{"formula": "Al5GaP6", "sg": "P31m", "xc": "PBE", "total (electronic + ionic) dielectric constant": 11}
{"formula": "MgZnSn2O6", "sg": "R3", "xc": "PBE", "total (electronic + ionic) dielectric constant": 14}
{"formula": "Al4AsPSb2", "sg": "Pm", "xc": "PBE", "remark": "doubtful", "total (electronic + ionic) dielectric constant": 13}
{"formula": "AuCl", "sg": "I41/amd, tetragonal", "xc": "r2SCAN", "total (electronic + ionic) dielectric constant": 5}
{"formula": "ordered Al0.75Ga0.25As", "sg": "P-43m, cubic", "xc": "PBEsol", "remark": "doubtful", "total (electronic + ionic) dielectric constant": 13}
{"formula": "Al4ZrTiO10", "sg": "Amm2", "xc": "PBEsol", "total (electronic + ionic) dielectric constant": 19}
{"formula": "ordered BaZr0.5Ti0.5O3", "sg": "Fm-3m, cubic", "xc": "r2SCAN", "remark": "doubtful: two programs disagree under PBEsol", "total (electronic + ionic) dielectric constant": 126}
{"formula": "ordered AlP0.5As0.5", "sg": "Pmn21, orthorhombic", "xc": "PBEsol", "remark": "doubtful", "total (electronic + ionic) dielectric constant": 11}
{"formula": "Be3ZnO4", "sg": "Amm2, orthorhombic", "xc": "PBE", "total (electronic + ionic) dielectric constant": 9}
{"formula": "Mg3Zn2CdS3Se3", "sg": "P31m, trigonal", "xc": "PBEsol", "total (electronic + ionic) dielectric constant": 9}
{"formula": "Hf2ZrSnO8", "sg": "Pmmm, orthorhombic", "xc": "PBEsol", "total (electronic + ionic) dielectric constant": 23}
{"formula": "CsTlO", "sg": "P-1, triclinic", "xc": "r2SCAN", "total (electronic + ionic) dielectric constant": 11}
{"formula": "ordered Sn0.5Si0.5C", "sg": "P63mc, hexagonal", "xc": "PBE", "total (electronic + ionic) dielectric constant": 12}
{"formula": "Zn3SeTe2", "sg": "P3m1", "xc": "PBEsol", "remark": "doubtful", "total (electronic + ionic) dielectric constant": 12}
{"formula": "ordered AcOBr0.5Cl0.5", "sg": "P4mm, tetragonal", "xc": "PBEsol", "total (electronic + ionic) dielectric constant": 14}
{"formula": "LuGaAl2O6", "sg": "R3", "xc": "LDA", "total (electronic + ionic) dielectric constant": 13}
{"formula": "AsTaO4", "sg": "Pc, monoclinic", "xc": "PBEsol", "total (electronic + ionic) dielectric constant": 18}
{"formula": "ordered Ga0.2Al0.8As", "sg": "Imm2, orthorhombic", "xc": "PBEsol", "total (electronic + ionic) dielectric constant": 12}
{"formula": "cubic ZnSe", "xc": "PBEsol", "remark": "doubtful", "total (electronic + ionic) dielectric constant": 10, "expt.": "static permittivity = 9.2 (300 K)"}
{"formula": "ordered AlAs0.75P0.25", "sg": "P-43m, cubic", "xc": "PBE", "total (electronic + ionic) dielectric constant": 11}
{"formula": "ordered ZnSn0.5Ge0.5O3", "sg": "R3, rhombohedral", "xc": "LDA", "total (electronic + ionic) dielectric constant": 14}